crystal & space group & system & functional & remark & result \\
\hline
Ba$_2$CuGa$_3$Ge$_4$ & P$\bar{4}$m2, #115 & neutral interstitial Ge, 30-atom cell & PBEsol & - & DOS within ~0.4 eV of E$_F$ 0.327 states/eV per atom \\
Cu$_3$AsS$_4$ & P$\bar{4}$3m, #215 & Sc at the Cu position, 1 in 12 & LDA & - & DOS within ~0.4 eV of E$_F$ 0.377 states/eV per atom \\
Nb2CN & Cmc21 & (110) surface, 8.2 Å film & PBEsol & - & surface energy per unit area 2.86 J/m2 \\
HfPd$_9$Zn$_2$ & P4/mmm, #123 & Mg at the Zn position, 1 in 4 & PBEsol & - & substitution energy E$_{sub}$ -0.58 eV \\
PdAu & C2/m & Zn substituting for Au, 1 in 18 & PBEsol & - & DOS within ~0.4 eV of E$_F$ 0.868 states/eV per atom \\
V$_4$O$_9$Br & P1, #1 & far pair & r²SCANh & - & calculated largest spacing between adjacent energy levels near the Fermi level 1.568 eV; calculated HOMO-LUMO gap 0.355 eV; total magnetization of the cell 2 μB; highest spin magnetic moment among all atomic sites 0.568 μB \\
Sc3IrGa5 & P-62m & - & PET-MAD-S 1.6 (machine-learned potential) & - & average volume per atom 17.3 Å³ per atom \\
HfTa5C6 & C2/m & neutral C vacancy (site 1 of 2), 36-atom cell, from the pure elements & PBEsol & doubtful & ΔE$_f$ 0.69 eV \\
Ba3Sc4O9 & R-3m & Rb substituting for Ba (9-fold site), 8.33% Rb & r²SCAN & doubtful: the moment doesn't fit the electron count, so bands are partly filled on this k-mesh & total magnetization of the cell 0.827 μB; highest spin magnetic moment among all atomic sites 0.047 μB \\
InAl3As3Sb & Cm & (010) surface, 6.3 Å film & HSE06 & - & IP 5.60 eV \\
Cu$_2$ZnO$_4$ & C2/c, #15 & - & r²SCAN & - & calculated largest spacing between adjacent energy levels near the Fermi level 0.819 eV; calculated HOMO-LUMO gap 0.819 eV \\
Ba3In2Ge2 & Immm & (100) surface, 11.2 Å film & r²SCAN & - & avg. NN distance r$_{NN}$ 3.080 Å; slab thickness between the outermost nuclei 9.510 Å; shortest interatomic distance d$_{min}$ 2.591 Å \\
ordered PbSe$_{0.8}$Te$_{0.2}$(100) surface & I4/mmm, #139 & 8.7 Å film & BEEF-vdW & - & IP 4.81 eV \\
CuCo$_2$Ge$_2$ & P2/c, #13 & Si at the Ge position (9-fold site), 1 in 12 & r²SCAN & - & DOS within ~0.4 eV of E$_F$ 0.453 states/eV per atom; spin polarization near the Fermi level -3.41 %; total magnetization of the cell 5.168 μB; highest spin magnetic moment among all atomic sites 0.748 μB \\
ordered Si$_{0.5}$Ge$_{0.5}$ & C2, #5 & Sn at the Ge position (site 2 of 3), 1 in 15 & vdW-DF-cx & doubtful: it includes the strain energy of another functional's geometry & substitution energy E$_{sub}$ 0.30 eV \\
MoCrAs$_4$ & Cm, #8 & - & r²SCAN+rVV10 & - & E$_{form}$ -0.17 eV per atom \\
Au$_{16}$Al$_7$Ge & Fmmm, #69 & close pair & PET-OMAD-S (machine-learned potential) & doubtful: the cells may differ in a second way, such as a distortion that only some of them made, so their differences needn't come from the stated change & pair binding energy (negative = bound) -0.079 eV \\
Cu$_2$Sn$_3$(0001) surface & P6$_3$/mmc, #194 & 6.3 Å film & HSE06 & - & WF 4.05 eV \\
ordered Cs$_{0.2}$Rb$_{0.8}$Br & I4/mmm, #139 & - & r²SCAN+D3(BJ) & - & E$_{form}$ -2.15 eV per atom \\
TiMo$_3$N$_4$ & P3m1, #156 & C at the N position (site 1 of 8), 12.5% C & r²SCAN & - & DOS within ~0.4 eV of E$_F$ 0.389 states/eV per atom \\
Cu2Sb3 & R-3c & (10-10) surface, 8.1 Å film & PBEsol & doubtful: the cells may differ in a second way, such as a distortion that only some of them made, so their differences needn't come from the stated change & surface energy per unit area 0.65 J/m2 \\
Ca$_2$Ni(001) surface & Cmcm, #63 & 7.9 Å film & PBEsol & - & surface energy per unit area 0.74 J/m2 \\
LaSeCl(100) surface & Pnma, #62 & 18.8 Å film & r²SCAN+SOC & - & IP 5.93 eV \\
Fe3Co4 & R3m & neutral Co vacancy (next to 4 Co and 4 Fe), 28-atom cell & r²SCAN & - & DOS within ~0.4 eV of E$_F$ 0.645 states/eV per atom; spin polarization near the Fermi level -59.89 %; total magnetization of the cell 60.97 μB; highest spin magnetic moment among all atomic sites 2.957 μB \\